Compound & System & Functional & Remark & Result \\
\hline
C11b-MoSi$_2$(110)/O (28.2 nm⁻²)/C11b-MoSi$_2$(110) stack & listed from the bottom up, close-packed rows parallel & PBEsol + Landauer transport & the same calculation in r2SCAN missed its lab check on sharp joins of pure metals; an idealized interface; sensitive to the cell, as the crystal has few channels; tunneling, so only an order of magnitude; a lower structure may exist & specific resistance 6320 fΩ m²; mean probability of electron backscattering at the interface 99.9 %; Landauer conductance per unit area 0.0001581 ×10¹⁵ S/m² \\
bcc Mo(110) / bcc W(110) junction & listed from the bottom up, strained by up to 0.3%, close-packed rows parallel & r²SCAN + Landauer transport & this method missed its lab check; an idealized interface & specific resistance 0.287 fΩ m²; average probability that an electron coming from the lower Mo is reflected 35.0 %; average reflection probability R for electrons incident from the upper W side 7.91 %; Landauer conductance per unit area 0.7471 ×10¹⁵ S/m² \\
the Σ17 (530)[001] symmetric tilt grain boundary in bcc W & - & PBEsol + SOC + Landauer transport & the same calculation in r2SCAN missed its lab check & specific resistance 1.63 fΩ m²; mean probability of electron backscattering at the interface 56.1 %; Landauer conductance per unit area 0.3441 ×10¹⁵ S/m² \\
the (50-52) twin boundary in WC-type WC & - & PBEsol + Landauer transport & the same calculation in r2SCAN missed its lab check on pure metals' clean boundaries & specific resistance 9.40 fΩ m²; mean probability of electron backscattering at the interface 74.1 %; Landauer conductance per unit area 0.07887 ×10¹⁵ S/m² \\
asymmetric 35.4° grain boundary (1 -4 1)/(-11 -4 5) (Σ27) in CsCl-type OsAl & - & PBEsol + Landauer transport & the same calculation in r2SCAN missed its lab check on pure metals' clean boundaries & specific resistance 1.72 fΩ m²; electron reflection coefficient R (mean), (1 $\bar{4}$ 1) side incidence 69.3 %; electron reflection coefficient R (mean), ($\bar{1}$1 $\bar{4}$ 5) side incidence 70.3 %; Landauer conductance per unit area 0.4051 ×10¹⁵ S/m² \\
asymmetric 48.9° grain boundary (1 -4 0)/(-10 -2 7) (Σ51) in CsCl-type IrAl & - & PBEsol + SOC + Landauer transport & the same calculation in r2SCAN missed its lab check on pure metals' clean boundaries; may not be converged & specific resistance 8.75 fΩ m²; electron reflection coefficient R (mean), (1 $\bar{4}$ 0) side incidence 73.3 %; electron reflection coefficient R (mean), ($\bar{1}$0 $\bar{2}$ 7) side incidence 73.0 %; Landauer conductance per unit area 0.08358 ×10¹⁵ S/m² \\
hcp Ru(0001) / 2 atomic planes of bcc Mo(110) / hcp Ru(0001) junction & listed from the bottom up, matched at 15:14:15 surface cells, strained by up to 1.8%, each crystal's close-packed rows turned from the last one's by 11° then 11° & r²SCAN + Landauer transport & this method missed its lab check on sharp joins of pure metals; an idealized interface & specific resistance 0.997 fΩ m²; mean probability of electron backscattering at the interface 62.5 %; Landauer conductance per unit area 0.6268 ×10¹⁵ S/m² \\
(114) symmetric tilt boundary with tilt axis [1$\bar{1}$0] in C11b WSi$_2$ & - & PBEsol + SOC + Landauer transport & the same calculation in r2SCAN missed its lab check on pure metals' clean boundaries; sensitive to the cell, as the crystal has few channels & specific resistance 6.21 fΩ m²; mean probability of electron backscattering at the interface 50.2 %; Landauer conductance per unit area 0.08091 ×10¹⁵ S/m² \\
the Σ77 (645)[11-2] symmetric tilt grain boundary in bcc Mo & - & PBEsol + Landauer transport & the same calculation in r2SCAN missed its lab check & specific resistance 0.760 fΩ m²; mean probability of electron backscattering at the interface 48.7 %; Landauer conductance per unit area 0.6403 ×10¹⁵ S/m² \\
Σ55 (9-52)[11-2] symmetric tilt grain boundary in bcc Ta & - & PBEsol + Landauer transport & the same calculation in r2SCAN missed its lab check; may depend on the cell's size & specific resistance 1.08 fΩ m²; mean probability of electron backscattering at the interface 65.7 %; Landauer conductance per unit area 0.6105 ×10¹⁵ S/m² \\
the asymmetric 19.1° tilt grain boundary about [111], (-1 5 -4)/(-1 2 -1) in fcc Cu & - & LAK + Landauer transport & the same calculation in r2SCAN missed its lab check; a lower structure may exist; may depend on the cell's size; may not be converged & specific resistance 0.150 fΩ m²; electron reflection coefficient R (mean), ($\bar{1}$ 5 $\bar{4}$) side incidence 15.9 %; electron reflection coefficient R (mean), ($\bar{1}$ 2 $\bar{1}$) side incidence 13.4 %; Landauer conductance per unit area 0.9753 ×10¹⁵ S/m² \\
the fcc Rh(001) / 6.9 C atoms per nm² / fcc Rh(001) junction & listed from the bottom up, close-packed rows parallel & LAK + Landauer transport & the same calculation in r2SCAN missed its lab check on sharp joins of pure metals; an idealized interface & specific resistance 0.187 fΩ m²; mean probability of electron backscattering at the interface 31.1 %; Landauer conductance per unit area 1.659 ×10¹⁵ S/m² \\
Σ33 (441)[1-10] symmetric tilt grain boundary in fcc Au & - & PBEsol + Landauer transport & the same calculation in r2SCAN missed its lab check & specific resistance 0.194 fΩ m²; mean probability of electron backscattering at the interface 14.7 %; Landauer conductance per unit area 0.7602 ×10¹⁵ S/m² \\
the (10-14)[1-210] symmetric tilt grain boundary in hcp Ru & - & PBEsol + Landauer transport & the same calculation in r2SCAN missed its lab check & specific resistance 0.508 fΩ m²; mean probability of electron backscattering at the interface 46.9 %; Landauer conductance per unit area 0.9240 ×10¹⁵ S/m² \\
~[0.61 -0.59 0.55] fault (initially a 1/2[1 $\bar{1}$ 1](2 3 1) APB) in RuAl (CsCl structure) & - & LAK + Landauer transport & the same calculation in r2SCAN missed its lab check on pure metals' clean boundaries; it slid to another displacement vector as it relaxed & specific resistance 1.53 fΩ m²; mean probability of electron backscattering at the interface 67.6 %; Landauer conductance per unit area 0.4422 ×10¹⁵ S/m² \\
the asymmetric 27.8° grain boundary (2 -8 7)/(-10 4 1) (Σ13) in fcc Ir & - & r²SCAN + Landauer transport & this method missed its lab check & specific resistance 0.549 fΩ m²; electron reflection coefficient R (mean), (2 $\bar{8}$ 7) side incidence 52.1 %; electron reflection coefficient R (mean), ($\bar{1}$0 4 1) side incidence 53.1 %; Landauer conductance per unit area 0.9573 ×10¹⁵ S/m² \\
PtSi(010)/F/PtSi(010) sandwich (MnP-type PtSi, 7.5 F atoms per nm²) & listed from the bottom up, close-packed rows parallel & PBEsol + Landauer transport & the same calculation in r2SCAN missed its lab check on sharp joins of pure metals; an idealized interface & specific resistance 4.10 fΩ m²; mean probability of electron backscattering at the interface 63.9 %; Landauer conductance per unit area 0.1559 ×10¹⁵ S/m² \\
Σ19 (331)[1-10] symmetric tilt grain boundary in L12 Al3Sc & - & PBEsol + Landauer transport & the same calculation in r2SCAN missed its lab check on pure metals' clean boundaries & specific resistance 1.65 fΩ m²; mean probability of electron backscattering at the interface 48.2 %; Landauer conductance per unit area 0.2929 ×10¹⁵ S/m² \\
C54-TiSi$_2$(001)/C54-TiSi$_2$(001) interface containing F at an areal density of 3.4 × 10¹⁴ atoms/cm² & listed from the bottom up, close-packed rows parallel, with a the shortest axis and c the longest & r²SCAN + Landauer transport & this method missed its lab check on sharp joins of pure metals; an idealized interface & specific resistance 2.00 fΩ m²; mean probability of electron backscattering at the interface 51.8 %; Landauer conductance per unit area 0.2595 ×10¹⁵ S/m² \\
(21$\bar{3}$4) boundary between twin-related grains of close-packed hexagonal Re & - & LAK + Landauer transport & the same calculation in r2SCAN missed its lab check & specific resistance 1.23 fΩ m²; mean probability of electron backscattering at the interface 59.5 %; Landauer conductance per unit area 0.4836 ×10¹⁵ S/m² \\
Σ19 (116)[1-10] symmetric tilt grain boundary in fcc Al & - & LAK + Landauer transport & the same calculation in r2SCAN missed its lab check; a lower structure may exist & specific resistance 0.355 fΩ m²; mean probability of electron backscattering at the interface 33.7 %; Landauer conductance per unit area 0.9480 ×10¹⁵ S/m² \\
fcc Cu(111) / Al2Mo-terminated R-3c Al5Mo(0001) junction & listed from the bottom up, matched at 4:1 surface cells, strained by up to 1.6%, each crystal's close-packed rows turned from the last one's by 28° & LAK + Landauer transport & the same calculation in r2SCAN missed its lab check on sharp joins of pure metals; an idealized interface; may not be converged & specific resistance 7.54 fΩ m²; average probability that an electron coming from the lower Cu is reflected 90.4 %; ⟨R⟩ from the top Al$_5$Mo side 71.6 %; Landauer conductance per unit area 0.1073 ×10¹⁵ S/m² \\
body-centred cubic Mo(110) / melt-quenched TaN / body-centred cubic Mo(110) structure with a TaN thickness near 15 Å & the lowest in energy of 3 small samples, listed from the bottom up, close-packed rows parallel & r²SCAN + Landauer transport & this method missed its lab check on sharp joins of pure metals; a learned potential made the glass & specific resistance 5.74 fΩ m²; mean probability of electron backscattering at the interface 86.9 %; Landauer conductance per unit area 0.1514 ×10¹⁵ S/m² \\
Σ83 (735)[11-2] symmetric tilt grain boundary in rock-salt TiN & - & r²SCAN + Landauer transport & this method missed its lab check on pure metals' clean boundaries; may not be converged & specific resistance 1.16 fΩ m²; mean probability of electron backscattering at the interface 60.1 %; Landauer conductance per unit area 0.5159 ×10¹⁵ S/m² \\
CsCl-type NiAl(110) / about 5 Å of melt-quenched TaN / CsCl-type NiAl(110) junction & the lowest in energy of 3 small samples, listed from the bottom up, close-packed rows parallel & r²SCAN + Landauer transport & this method missed its lab check on sharp joins of pure metals; a learned potential made the glass; the film has reacted with the leads & specific resistance 2.73 fΩ m²; mean probability of electron backscattering at the interface 73.8 %; Landauer conductance per unit area 0.2706 ×10¹⁵ S/m² \\
the CsCl-type NiAl(110) / 3.4 Cl atoms per nm² / CsCl-type NiAl(110) junction & listed from the bottom up, close-packed rows parallel & PBEsol + Landauer transport & the same calculation in r2SCAN missed its lab check on sharp joins of pure metals; an idealized interface; a lower structure may exist & specific resistance 0.925 fΩ m²; mean probability of electron backscattering at the interface 48.8 %; Landauer conductance per unit area 0.5279 ×10¹⁵ S/m² \\
(30-32)[1-210] symmetric tilt grain boundary in AlB2-type TiB2 & - & LAK + Landauer transport & the same calculation in r2SCAN missed its lab check on pure metals' clean boundaries & specific resistance 2.76 fΩ m²; mean probability of electron backscattering at the interface 49.2 %; Landauer conductance per unit area 0.1781 ×10¹⁵ S/m² \\
66° asymmetrical (3 $\bar{2}$ 5)/($\bar{4}$ $\bar{1}$ 5) grain boundary of NiSi (MnP structure) & - & LAK + Landauer transport & the same calculation in r2SCAN missed its lab check on pure metals' clean boundaries; a lower structure may exist; may depend on the cell's size & specific resistance 1.99 fΩ m²; electron reflection coefficient R (mean), (3 $\bar{2}$ 5) side incidence 54.0 %; electron reflection coefficient R (mean), ($\bar{4}$ $\bar{1}$ 5) side incidence 55.0 %; Landauer conductance per unit area 0.2738 ×10¹⁵ S/m² \\
Σ5 (210)[001] symmetric tilt grain boundary in rock-salt ZrN & - & PBEsol + Landauer transport & the same calculation in r2SCAN missed its lab check on pure metals' clean boundaries & specific resistance 1.46 fΩ m²; mean probability of electron backscattering at the interface 61.9 %; Landauer conductance per unit area 0.4224 ×10¹⁵ S/m² \\
the asymmetric 48.9° grain boundary (1 -4 0)/(-10 -2 7) (Σ51) in L12 Al3Lu & - & LAK + Landauer transport & the same calculation in r2SCAN missed its lab check on pure metals' clean boundaries; a form of nearly equal energy has another resistance & specific resistance 1.97 fΩ m²; electron reflection coefficient R (mean), (1 $\bar{4}$ 0) side incidence 53.3 %; electron reflection coefficient R (mean), ($\bar{1}$0 $\bar{2}$ 7) side incidence 52.4 %; Landauer conductance per unit area 0.2679 ×10¹⁵ S/m² \\
the B20 CoSi(001) / 7.8 Cl atoms per nm² / B20 CoSi(001) junction & listed from the bottom up, close-packed rows parallel & LDA + Landauer transport & the same calculation in r2SCAN missed its lab check on sharp joins of pure metals; an idealized interface; sensitive to the cell, as the crystal has few channels; its magnetic state is unsure & specific resistance 61.3 fΩ m²; mean probability of electron backscattering at the interface 82.7 %; Landauer conductance per unit area 0.01348 ×10¹⁵ S/m² \\
D023 Al3Zr(114) / 2.6 O atoms per nm² / D023 Al3Zr(114) junction & listed from the bottom up, close-packed rows parallel, the two leads aligned & PBEsol + Landauer transport & the same calculation in r2SCAN missed its lab check on sharp joins of pure metals; an idealized interface & specific resistance 1.36 fΩ m²; mean probability of electron backscattering at the interface 34.5 %; Landauer conductance per unit area 0.2533 ×10¹⁵ S/m² \\